r²SCAN predicts that tetragonal InCdMg (P4mm) has a total magnetic moment per atom of 0.00 μ_B/atom.
HSE gives cubic Ga<sub>4</sub>GeS<sub>4</sub> (Pa-3) a computed minimum direct band gap of 2.97 eV.
r²SCAN gives tetragonal AgY<sub>2</sub>Li<sub>3</sub>Si<sub>4</sub> (P-4m2) a total magnetic moment per atom of 0.00 μ_B/atom.
r²SCAN+D4 predicts that 3R-ZrCl<sub>2</sub> (R3m) has a total magnetic moment per atom of 0.00 μ_B/atom.
GGA-PBEsol gives orthorhombic NbSi (Cmcm) a ΔH<sub>f</sub> of -0.64 eV/atom.
phonons alone in PBEsol, at 300 K predicts that hexagonal ScSe (P6<sub>3</sub>/mmc) has a 300 K mean free path of conduction electrons of 4.8 nm.
r²SCAN predicts that Ti4MoB2 (Cmmm) has a volume per atom of 13.1 Å³ per atom.
r²SCAN predicts that monoclinic CaThP<sub>2</sub>O<sub>8</sub> (Pc) has a G of 57 GPa and a Young's modulus E of 145 GPa.
r²SCAN predicts that LaRh2P2 (P4/nmm) has a total magnetic moment per atom of 0.00 μ_B/atom.
HSE predicts that tetragonal AgKO (I4/mmm) has a computed bandgap of 2.94 eV.
r²SCAN gives orthorhombic HgYbNa<sub>2</sub>As<sub>2</sub> (Pmc2<sub>1</sub>) a ΔH<sub>f</sub> of -0.75 eV/atom.
isotropic Eliashberg theory in PBEsol gives cubic Hg<sub>4</sub>Cu (Im-3m) a T<sub>c</sub> (isotropic Migdal–Eliashberg) of 2.5 K.